Calculated properties

La3YPSbBi2 (space group Pm) by r²SCAN => ΔEf -1.42 eV/atom